First-principles data

Task: estimate the r2SCAN+rVV10 shifted to the HSE06 gap result for KBeGaBr₄ (P2₁/m).
Answer: direct absorption onset at α = 1 μm⁻¹ 4.88 eV, calculated offset of the absorption onset above the band gap 0.24 eV, direct absorption onset at α = 10 μm⁻¹ 5.10 eV, direct absorption coefficient at 589 nm 0.00 per μm and limiting efficiency of a 0.5-micrometre-thick solar cell based on the direct absorption spectrum 0.0 %

Q: What does r2SCAN shifted to the HSE06 gap give for RbZn₂SbH₂ (Cmcm)?
A: The refractive index n (λ → ∞) is 2.34, the ε∞ is 5.47, the n(589 nm) is 2.53, the birefringence in the long-wavelength limit is 0.209, the Δn at 589 nm is 0.295 and the direct absorption onset at α = 1 μm⁻¹ is 3.05 eV.